DFT results

Crystal, Symmetry, Case, Functional, Result
intermetallic Ti6Pt7Al16, Fm-3m, -, r²SCAN, unit-cell parameter a 12.16 angstrom
HfZrTiS6, Cm, -, HSE06+D3, "unit-cell parameter a 13.42 angstrom; lattice constant b 3.561 angstrom; unit-cell parameter c 8.581 angstrom; mass density 4.314 g/cc; mean nearest-neighbour distance 2.471 angstrom; ∠(a, c) of the conventional cell 106.8 °"
lithium copper chloride (Li4CuCl5), R3m, "substitutional Br on the Cl site (Br_{Cl}) (site 5 of 5), 20% Br", HSE06, "unit-cell parameter a 3.919 angstrom; unit-cell parameter c 47.94 angstrom; doped-site bond distance d_avg, averaged over the 4 nearest neighbours 2.468 angstrom; relative change in mean atomic volume 3.788 %"
In2PSb, P-3m1, -, r²SCAN, unit-cell parameter a 4.003 angstrom; unit-cell parameter c 21.08 angstrom